Ca3Mn2Cu2Sb4 in P-3m1 / r2SCAN meta-GGA / mean Bader charge (Ca): 1.44 e / mean Bader charge (Mn): 0.73 e / mean Bader charge (Cu): -0.26 e / mean Bader charge (Sb): -1.31 e